Calculated properties

crystal & symmetry & case & functional & remark & result \\
\hline
amorphous In-Ga-Zn-O (In:Ga:Zn = 2:3:1) & - & Ga atom (bonded to 4 O at 1.83 to 1.88 Å) (the 5th highest in coupling of 5 such), sample 3, generated by quenching, no defect introduced & HSE06 on r²SCAN geometries & such values missed their lab check; a learned potential made the glass & quadrupole coupling C_Q of ⁷¹Ga -11.7 MHz \\
bilayer of GaSe-type Ga2SSe (S-Ga-Ga-Se from the bottom) on PtSe2 in AbC BccB stacking & - & atomic planes listed from the bottom, A/B/C for anions, layers strained to share one in-plane unit cell & r²SCAN+rVV10 & not checked against measurements & energy relative to AbC AbbA stacking 0.16 meV per unit cell; interlayer spacing between the facing atomic planes 3.196 Å; electrostatic potential step (vacuum above minus below) 278.9 mV; interlayer shear mode of rigid layers 13.6 cm-1; interlayer breathing mode of rigid layers 26.3 cm-1; electron transfer from the lower layer to the upper -1.86 ×10¹² cm⁻² \\
hydroxylated monoclinic HfO2(-111), with 2.3 terminal OH and 2.3 bridging OH per nm² & - & reaction O-H* + ZrBr4 → O-ZrBr3* + HBr (first ligand exchange), 1.31 nm² cell & HSE06-D3(BJ)//r²SCAN+rVV10 & - & computed gap of the thin slab with its surface states (before the step) 5.93 eV; highest occupied level of the slab (before the step, relative to vacuum) -7.75 eV; lowest unoccupied level of the slab (before the step, relative to vacuum) -1.82 eV \\
bare (111)-oriented copper surface & - & N atom (bonded to 2 C and Ti, and to Cu of the surface; one of 2 alike) of intact adsorbed Ti(NMe2)4, θ = 0.67 nm⁻² & PBEsol ΔSCF on r²SCAN+rVV10 geometries & its lab check passed, but had no case like this & core-level N 1s binding energy (from the Fermi level, calibrated to one measured line) 398.53 eV \\
α-Al₂O₃ & - & interstitial gold atom (Auᵢ), charge 0, spin 1/2, about C1 symmetry, nucleus: O with 3 Al at 1.80 to 1.90 Å and 1 Au at 2.19 Å, 2.19 Å from the atom with the most spin & HSE06 hybrid DFT & this charge is never the stable one & principal ¹⁷O hyperfine value (smallest in size) -115 MHz; principal ¹⁷O hyperfine value (middle in size) -115 MHz; principal ¹⁷O hyperfine value (largest in size) -179 MHz; core-polarization part of the isotropic ¹⁷O hyperfine coupling 16.1 MHz \\
Ta(CH₃)₃Cl₂ + AlCl₃ → Ta(CH₃)₂Cl₃ + Al(CH₃)Cl₂ (gas-phase ligand exchange) & - & - & ωB97X-D3(BJ) & - & reaction entropy at 298 K and 1 bar 17.2 J/(mol K); zero-point contribution to the reaction enthalpy 1.9 kJ/mol \\
the gas-phase ligand exchange Ir(acac)3 + AlH3 → IrH(acac)2 + AlH2(acac) & - & acac: acetylacetonate & transition-state theory with Eckart tunneling on PW6B95-D3(BJ)//ωB97X-D3(BJ) & not checked against measurements; in ωB97M-V at 300 °C it's limited by collisions, so only an upper bound; part of the path wasn't followed, so the barrier may be higher; a far lower saddle may exist; overstated, as the saddle lies below the reactants & log10 of the rate constant in cm³ molecule⁻¹ s⁻¹ (100 °C, high-pressure limit) -9.4; log10 of the rate constant in cm³ molecule⁻¹ s⁻¹ (200 °C, high-pressure limit) -9.3; log10 of the rate constant in cm³ molecule⁻¹ s⁻¹ (300 °C, high-pressure limit) -9.4; log10 of the rate constant in cm³ molecule⁻¹ s⁻¹ (400 °C, high-pressure limit) -9.7 \\
H-terminated Si(111) (initially one H per surface Si) with 2.6 H atoms per nm² replaced by I & - & recoil ejection of SiI from the surface, kick along the outward normal to the group SiI as a whole, which has 3 Si-Si bonds to the surface and whose Si lies 2.48 Å below the highest atom, 1.15 nm² cell at 0 K, one trajectory after a recoil of 29.13 eV, the departing fragment being the kicked atoms with any ligands that hung on them, less any that have broken away & r²SCAN molecular dynamics & - & magnetic moment within the departing fragment's atomic spheres (at 8.78 fs) 0.00 μB; magnetic moment within the departing fragment's atomic spheres (at 17.82 fs) 0.00 μB; magnetic moment within the departing fragment's atomic spheres (at 27 fs) 0.21 μB; magnetic moment within the departing fragment's atomic spheres (at 36.32 fs) 0.26 μB; magnetic moment within the departing fragment's atomic spheres (at 45.8 fs) 0.16 μB; magnetic moment within the departing fragment's atomic spheres (at 55.47 fs) 0.16 μB \\
rutile (TiO₂) & - & technetium substituting for titanium (Tc_Ti), charge 0, spin 3/2, about D2h symmetry, nucleus: Ti with 6 O at 1.93 to 2.00 Å, 3.57 Å from the atom with the most spin, mean of 4 alike & PBEsol on HSE06 geometries & hardly checked against measurements for such a metal & isotropic ⁴⁷Ti hyperfine coupling a -0.12 MHz; axial ⁴⁷Ti hyperfine coupling b (A∥ = a + 2b) -0.21 MHz \\
HF + Sn(OH)(OSnOH) reaction yielding SnF(OH) + Sn(OH)₂ in water & - & undissociated solutes at 1 mol L⁻¹ in pure water, no explicit solvent molecules & ωB97M-V/C-PCM//B3LYP-D4 & checked against only a few measurements & Gibbs energy of reaction at 25 °C -39.9 kJ/mol \\
free-standing Hf₀.₅Zr₀.₅O₂ slab (parent phase: polar orthorhombic Pca21, orientation: (001), cation layers: 6) & - & [001] polar axis, layer-by-layer Hf/Zr ordering, O → 2 Cl exchange on both faces (1 per face per 26 Å²), faces assigned by as-cut polarity & r²SCAN on r²SCAN+rVV10 geometries & not checked against measurements; the film left that phase as it relaxed, and what it became depends on the search & vacuum level at the polarization's positive face minus that at its negative face -0.19 eV \\
Ge(100)-(2×1) surface made up of H–Ge–Ge–SH dimers with all SH groups on one side of the row & - & gain peak (mostly the rock of CH3 bonded to N; the 2nd highest in wavenumber of 3 such) in the infrared difference spectrum (after less before, reacting groups only, field normal to the surface, 20 cm-1 line width) of the step S-H* + Hf(NMe2)4 → S-Hf(NMe2)3* + HNMe2, simulation cell of 1.3 nm² & r²SCAN+rVV10 & the product may have lower forms & harmonic wavenumber 1149 cm-1 \\
rhombohedral LaAlO3 & R-3c & Sr on La's site, in its lowest form at each charge & HSEsol & not checked against measurements & transition level above valence band (+1/0) 0.06 eV \\
fragmentation of adsorbed SiH₃Cl into adsorbed SiH₃ and one chlorine adatom on the Si-terminated (111) face of C54 TiSi₂ precovered with fluorine at an areal density of 15.4 atoms/nm² & - & A = 1.36 nm² & optB88-vdW//rev-vdW-DF2 & the same calculation in rev-vdW-DF2 missed its lab check on clean surfaces' barriers; the surface itself rearranges; the layer rearranges into a lower form than its reference; the layer has a lower arrangement that the search missed; the barrier may be too high, as the path starts above the reactants' lowest state; counts from the reactant's rearranged layer; the top may be too high, as its layer is in a higher form than the reactant's; may include a further rebuilding of the surface & activation barrier from the adsorbed reactant 1.90 eV \\
hafnium carbide (HfC) & Fm3̄m, cubic & vacancy-assisted cadmium migration, Hf sublattice, paired with V_Hf, rich limits at the elemental references or the onset of spontaneous vacancy formation, other compounds not considered & PBEsol on r²SCAN geometries & the same calculation in r2SCAN missed its lab check; a lower resting form isn't counted; a lower path may be missing; diffusion in real samples may be far faster & activation energy of diffusion with equilibrium vacancies (Hf-rich) 9.66 eV; activation energy of diffusion with equilibrium vacancies (C-rich) 8.44 eV \\
C & Fd-3m & Pt on C's site, charge -1, spin 3/2, about Td symmetry, nucleus: C with 4 C at 1.54 to 1.56 Å, 2.96 Å from the atom with the most spin, mean of 12 alike & r²SCAN on HSE06 geometries & - & net spin on the atom (in its Voronoi cell) 0.020 electrons \\
the gas-phase dissociative ionization e⁻ + InMe2(NMe3) → InMe2⁺ + NMe3 + 2 e⁻ & - & - & CCSD(T)//ωB97X-D3(BJ) & not checked against measurements & thermochemical threshold energy at 0 K 6.61 eV \\
bare Co(0001) & - & reaction NMe2* → MeN=CH2* + H* (ligand's decomposition on a metal; following HNMe2 → NMe2* + H), 0.84 nm² cell & r²SCAN+rVV10 & not checked against measurements & reaction energy 0.02 eV; reaction energy (to the product, at the best site found) -0.23 eV \\
HfO₂/SiO₂ bilayer on (001) silicon & - & O atom (bonded to 3 Hf at 2.03 to 2.16 Å; 2.5 Å from the defect's centre; 3.4 Å into the amorphous HfO2 from the SiO2/HfO2 interface nearest the channel's upper face) at an O vacancy (charge 0; 2.7 Å into the amorphous HfO2 from the SiO2/HfO2 interface nearest the channel's upper face) in a stack & r²SCAN ΔSCF on HSE06 geometries & atoms' shifts narrowly missed their lab check; one small model of the interface & core-level O 1s binding-energy shift (relative to the same atom without the defect) 0.00 eV \\
Sc at the Σ7 (321)/[1̄11] symmetric tilt GB in bcc Mo & - & 0.93 nm² per solute atom & RPBE & only its sign in r2SCAN was checked against measurements & Rice-Wang change in the work of separation per solute atom (negative if embrittling) (solute left where the cleavage finds it) -0.22 eV \\
single Cl-for-O substitution in an amorphous InGaZnO₄ model obtained by cooling at 270 K ps⁻¹ & - & mean of the values at the individual sites & HISS + transition-state theory with r²SCAN prefactors & a learned potential made the glass; not checked against measurements; a lower hop is often missed; one hop doesn't show how mobile it is & log10 of the lowest-barrier hop's rate per second (charge +1, Cl moves to another place, at 100 °C) -11.5; log10 of the lowest-barrier hop's rate per second (charge +1, Cl moves to another place, at 250 °C) -4.4; log10 of the lowest-barrier hop's rate per second (charge +1, Cl moves to another place, at 400 °C) -0.5 \\
amorphous gallium-zinc oxide (2:1 Ga:Zn) & - & O atom (bonded to 2 Ga and 1 Zn at 1.82 to 1.97 Å), sample 5, generated by quenching, no defect introduced & HSE06 on r²SCAN geometries & such values missed their lab check; a learned potential made the glass & quadrupole coupling C_Q of ¹⁷O 3.94 MHz \\
zirconium boride (ZrB₂) & P6/mmm, hexagonal & tin substituting for zirconium (Sn_Zr) & r2SCAN meta-GGA & - & Bader charge of Sn 1.05 e; magnetic moment of Sn 0 μB; relaxation volume 1.4 Å³; shortest Sn-B distance 2.60 Å; shortest Sn-Zr distance 3.14 Å \\
cubic CdTe & - & fluorine substituting for tellurium (F_Te), total magnetization (μB): 1 for q = 0, 0 for q = -1 & r2SCAN meta-GGA & one charge is never the lowest (negative U); it has rearranged away from the named sites; this method missed its lab check & transition level above valence band (0/-1) 0.67 eV; transition level below conduction band (0/-1) 0.50 eV \\
amorphous In-Ga-Zn-O (In:Ga:Zn = 3:2:1) & - & O atom (bonded to 2 Ga and 1 Zn; 3.00 Å from the defect) at an O vacancy (charge 0; the missing O was bonded to 1 In, 1 Ga and 2 Zn; nearest metals In at 1.7 Å, Zn at 1.9 Å, Zn at 2.2 Å, Ga at 2.6 Å and In at 3.6 Å) & r2SCAN meta-GGA & such values missed their lab check; a learned potential made the glass; includes a lasting rearrangement of the glass & quadrupole coupling C_Q of ¹⁷O 5.95 MHz; field-gradient asymmetry η 0.12 \\
gaseous CoCp(CO)(CNMe)⁺ & - & cation of: carbonyl(cyclopentadienyl)(methyl isocyanide)cobalt & ωB97M-V//ωB97X-D3(BJ) & - & ground-state spin multiplicity 2 \\
the reactant complex of the gas-phase protolysis Cu(iPr-amd) + H2O2 → Cu(OOH) + HiPr-amd & - & singlet; HiPr-amd: N,N'-diisopropylacetamidine, iPr-amd: N,N'-diisopropylacetamidinate & ωB97M-V//ωB97X-D3(BJ) & not checked against measurements & enthalpy at 298 K relative to the separated reactants -97.4 kJ/mol \\
tmm adsorbed on Al-terminated NiAl(100) & - & tmm: trimethylenemethane & RPBE//rev-vdW-DF2 & the same calculation in rev-vdW-DF2 missed its lab check & formation energy (against CH4(g) and H2(g)) 3.01 eV \\
α-quartz SiO2 & P3221 & C on O's site next to interstitial K, in its lowest form at each charge & DD-r²SCAN & the supercell may bias an open shell's anisotropy; not checked against measurements & lowest principal value of the elastic dipole (positive if it expands the crystal) (charge 0) 4.5 eV; middle principal value of the elastic dipole (positive if it expands the crystal) (charge 0) 5.1 eV; highest principal value of the elastic dipole (positive if it expands the crystal) (charge 0) 10.4 eV \\
Zn_Sn–V_S complex in free-standing monolayer 1T-SnS₂ & - & - & HSE06 hybrid DFT & not checked against measurements & formation energy when neutral (from hcp Zn, α-Sn and α-S) 1.06 eV \\
amorphous indium-zinc oxide (1:1 In:Zn) & - & O atom (neighbours Zn at 2.10 Å (which has 4 O), In at 2.19 Å (5 O), Zn at 2.21 Å (5 O), In at 2.30 Å (6 O); 2.35 Å from the defect) at an O vacancy (charge +2; the missing O was bonded to 2 In and 2 Zn; nearest metals Zn at 2.1 Å, In at 2.3 Å, Zn at 2.5 Å, In at 3.0 Å and In at 3.6 Å) & LAK ΔSCF on r²SCAN geometries & not checked against measurements; a learned potential made the glass; includes a lasting rearrangement of the glass; without the cell's charged background, about 0.2 eV higher per unit of positive charge & core-level O 1s binding-energy shift (relative to its element's mean in the defect-free film) 0.23 eV \\
the reaction Ir(CH2CHCH2)(CH2CCH2)* → Ir(CH2CHCH2)* + CH2CCH2* on Si-terminated IrSi(011) (axes b < a < c) precovered with 15.3 Si per nm² & - & 1.57 nm² cell & harmonic transition-state theory on optB88-vdW//rev-vdW-DF2 & the same calculation in rev-vdW-DF2 missed its lab check on clean surfaces' barriers; the surface itself rearranges; the saddle has no imaginary mode on a rigid slab; the layer is metastable; the saddle is mainly another motion than the bond's breaking & log10 of the forward rate constant in s⁻¹ (200 °C) 1.6; log10 of the forward rate constant in s⁻¹ (300 °C) 3.6; log10 of the forward rate constant in s⁻¹ (400 °C) 5.0 \\